When ThCoSn (#189) is calculated with r2SCAN meta-GGA (remark: metallic, and in good metals electrons carry most of the heat), the bulk/shear modulus ratio is 2.25, the speed of longitudinal sound waves is 4.16 km s⁻¹, the sound velocity v_T (shear mode) is 2.20 km s⁻¹, the mean sound velocity v_m is 2.46 km s⁻¹, the Θ_D is 265 K and the theoretical minimum κ_L is 0.62 W/(m·K).